Simulation summary

With SevenNet-l3i5+D3(BJ) (machine-learned potential), we obtain for Cs2AgCoI6 [P-3m1, #164] a GH of 3.33 GPa, a modulus of elasticity (Hill average) of 9.19 GPa, a C11 of 24.74 GPa, a C12 of 11.85 GPa, a C13 of 6.44 GPa and a C33 of 19.27 GPa.

With MACE-MPA-0 (machine-learned potential), we obtain for Hf3ZrTi4Al6 [Imm2] a GH of 52.21 GPa, a modulus of elasticity (Hill average) of 134.7 GPa, a largest normal-mode wavenumber at the simulation cell's Brillouin-zone center of 346.5 cm-1, a formation energy referenced to the P6/mmm phases of Hf2Ti2Al3 and Zr2Ti2Al3 of 0.353 meV atom⁻¹, a ν_VRH of 0.290 and a vL (polycrystal) of 5.210 km s⁻¹.

Calculations on La4Co2ZnCd2 [Pm, #6] with MACE-MPA-0 (machine-learned potential) yield a GH of 18.24 GPa, a modulus of elasticity (Hill average) of 48.35 GPa, a largest normal-mode wavenumber at the simulation cell's Brillouin-zone center of 162.6 cm-1, a ν_VRH of 0.326, a vL (polycrystal) of 3.168 km s⁻¹ and a vt (polycrystal) of 1.611 km s⁻¹.

With r²SCAN, we obtain for HfRuCoAl [Imm2, #44] a GH of 119.1 GPa, a modulus of elasticity (Hill average) of 298.9 GPa, a ν_VRH of 0.255, a vL (polycrystal) of 5.835 km s⁻¹, a vt (polycrystal) of 3.347 km s⁻¹ and a θD^el of 456.4 K.

Calculations on Ce4Te3SeF4 [I4mm, #107] with SevenNet-0 (machine-learned potential) yield a GH of 22.05 GPa, a modulus of elasticity (Hill average) of 58.43 GPa, a largest normal-mode wavenumber at the simulation cell's Brillouin-zone center of 236.1 cm-1, a formation energy referenced to the P4/nmm phases of CeTeF and CeSeF of 22.90 meV atom⁻¹, a ν_VRH of 0.325 and a vL (polycrystal) of 3.551 km s⁻¹.

Calculations on Hf2Fe2Cu [C2/c, #15] with PET-OMat-S (machine-learned potential) yield a GH of 45.50 GPa, a modulus of elasticity (Hill average) of 123.9 GPa, a largest normal-mode wavenumber at the simulation cell's Brillouin-zone center of 280.0 cm-1, a ν_VRH of 0.361, a vL (polycrystal) of 4.264 km s⁻¹ and a vt (polycrystal) of 1.986 km s⁻¹.

Calculations on Pd6Al5 [Immm] with PET-OMat-S (machine-learned potential) yield a GH of 35.65 GPa, a modulus of elasticity (Hill average) of 98.20 GPa, a ν_VRH of 0.377, a vL (polycrystal) of 4.857 km s⁻¹, a vt (polycrystal) of 2.155 km s⁻¹ and a θD^el of 292.2 K.

With MACE-MPA-0 (machine-learned potential), we obtain for Hf3ZrTa2W2Si4 [Pm, #6] a GH of 107.5 GPa, a modulus of elasticity (Hill average) of 273.7 GPa, a largest normal-mode wavenumber at the simulation cell's Brillouin-zone center of 379.4 cm-1, a formation energy referenced to the Pmn21 phases of Hf2TaWSi2 and Zr2TaWSi2 of 0.068 meV atom⁻¹, a ν_VRH of 0.274 and a vL (polycrystal) of 5.382 km s⁻¹.

Calculations on Mg3Y3IrPt2 [P-62m] with MACE-MPA-0 (machine-learned potential) yield a GH of 32.39 GPa, a modulus of elasticity (Hill average) of 85.80 GPa, a C11 of 117.2 GPa, a C12 of 60.04 GPa, a C13 of 68.34 GPa and a C33 of 104.5 GPa.

With HSE06, we obtain for TaPtIn [F-43m] a GH of 77.59 GPa, a modulus of elasticity (Hill average) of 203.3 GPa, a C11 of 264.4 GPa, a C12 of 135.2 GPa, a C44 of 87.74 GPa and a ν_VRH of 0.310.

Calculations on Cu3AgZn2Sn2S8 [P1, #1] with GGA-PBEsol yield a GH of 24.99 GPa, a modulus of elasticity (Hill average) of 67.26 GPa, a largest normal-mode wavenumber at the simulation cell's Brillouin-zone center of 347.1 cm-1, a formation energy referenced to the Pmc21 phases of Cu2ZnSnS4 and Ag2ZnSnS4 of 3.676 meV atom⁻¹, a ν_VRH of 0.346 and a vL (polycrystal) of 4.722 km s⁻¹.

Calculations on BaSrGeAs2 [P21, #4] with PET-OMAD-S (machine-learned potential) yield a GH of 21.52 GPa, a modulus of elasticity (Hill average) of 54.07 GPa, a largest normal-mode wavenumber at the simulation cell's Brillouin-zone center of 268.3 cm-1, a formation energy referenced to the P21/c phases of Ba2GeAs2 and Sr2GeAs2 of 7.134 meV atom⁻¹, a ν_VRH of 0.256 and a vL (polycrystal) of 3.568 km s⁻¹.

With PET-OMAD-S (machine-learned potential), we obtain for Ba8Cu3Au3Zn2 [Fmm2, #42] a GH of 10.87 GPa, a modulus of elasticity (Hill average) of 28.32 GPa, a largest normal-mode wavenumber at the simulation cell's Brillouin-zone center of 149.6 cm-1, a ν_VRH of 0.302, a vL (polycrystal) of 2.413 km s⁻¹ and a vt (polycrystal) of 1.284 km s⁻¹.

With PET-OMAD-S (machine-learned potential), we obtain for Nb2WB6 [R-3m, #166] a GH of 174.7 GPa, a modulus of elasticity (Hill average) of 429.2 GPa, a largest normal-mode wavenumber at the simulation cell's Brillouin-zone center of 824.4 cm-1, a formation energy referenced to the P6/mmm phases of NbB2 and WB2 of -4.862 meV atom⁻¹, a ν_VRH of 0.229 and a vL (polycrystal) of 7.444 km s⁻¹.

With HSE06, we obtain for normal spinel Mg2SnO4 a GH of 75.37 GPa, a modulus of elasticity (Hill average) of 195.4 GPa, a C11 of 218.9 GPa, a C12 of 130.4 GPa, a C44 of 107.7 GPa and a ν_VRH of 0.296.

With bond-order (force field), we obtain for Zn3Cd5Te8 [P1, #1] (remark: doubtful: it relaxed to a cell whose proportions differ from the given one's by over 8%) a GH of 6.48 GPa, a modulus of elasticity (Hill average) of 18.01 GPa, a largest normal-mode wavenumber at the simulation cell's Brillouin-zone center of 248.9 cm-1, a formation energy referenced to the I4/m phases of ZnTe and CdTe of 26.66 meV atom⁻¹, a ν_VRH of 0.390 and a vL (polycrystal) of 2.751 km s⁻¹.